Computed values

crystal & space group & system & method & remark & result \\
\hline
HgP6Sn3Zn2 & P-4m2, no. 115 & -1.5% biaxial strain in the (001) plane & PBE & - & strain-induced change in total energy 3.266 meV/atom; average in-plane stress (σxx + σyy)/2 (tensile > 0) -1.454 GPa \\
B2 TiRu & Pm-3m & -2.4% biaxial strain in the (001) plane & PET-OMAD-S (machine-learned potential) & - & strain-induced change in total energy 23.19 meV/atom; average in-plane stress (σxx + σyy)/2 (tensile > 0) -11.24 GPa \\
marcasite-type OsP2 & Pnnm & +0.8% uniaxial strain along [010] & PBE & - & strain-induced change in total energy 1.457 meV/atom; uniaxial stress (tension positive) 3.905 GPa \\
h-BN & P63/mmc & -2% biaxial strain in the (0001) plane & rev-vdW-DF2 & - & strain-induced change in total energy 25.79 meV/atom; average in-plane stress (σxx + σyy)/2 (tensile > 0) -23.94 GPa \\
rock-salt lead sulfide & - & +0.5% biaxial strain in the (001) plane & LDA & - & strain-induced change in total energy 0.684 meV/atom; average in-plane stress (σxx + σyy)/2 (tensile > 0) 0.869 GPa \\
ordered Ge0.9375Si0.0625 & P3m1, no. 156 & +2.4% biaxial strain in the (0001) plane & Tersoff (force field) & - & strain-induced change in total energy 14.09 meV/atom; average in-plane stress (σxx + σyy)/2 (tensile > 0) 4.053 GPa \\
Sn3SiGe2 & Imm2 & -2% biaxial strain in the (001) plane & PBE & - & strain-induced change in total energy 6.234 meV/atom; average in-plane stress (σxx + σyy)/2 (tensile > 0) -1.736 GPa \\
Co2RuSi6 & P-3m1, no. 164 & +2% biaxial strain in the (11-20) plane & r2SCAN & doubtful & strain-induced change in total energy 9.210 meV/atom \\
HfPtS2Se2 & - & nanosheet, +1.6% biaxial strain in its plane & r2SCAN & - & strain-induced change in total energy 4.708 meV/atom; average in-plane stress (tensile positive) 1.293 N/m \\
Al2BGa2P5 & R3m, no. 160 & -4.5% uniaxial strain along [11-20], other dimensions held & GFN1-xTB (tight binding) & - & strain-induced change in total energy 18.30 meV/atom; uniaxial stress (tension positive) -6.882 GPa \\
ordered Sn0.5Si0.5O2 & Cmmm, no. 65 & -2% biaxial strain in the (001) plane & rigid-ion Morse (force field) & - & strain-induced change in total energy 12.75 meV/atom; average in-plane stress (σxx + σyy)/2 (tensile > 0) -10.39 GPa \\
Se4SnV & - & nanosheet, -0.5% uniaxial strain in its plane, at right angles to a shortest lattice vector & SevenNet-l3i5 (machine-learned potential) & - & strain-induced change in total energy 0.116 meV/atom; 2D uniaxial stress σ (positive in tension) -0.196 N/m \\